Simulation summary

With PBEsol, we obtain for CHf2Mg in R3m a volume of 18 Å³/atom.

Calculations on HfZrV10 in C2/m (-0.8% biaxial strain in the (001) plane) with PBEsol yield a volume of 14 Å³/atom.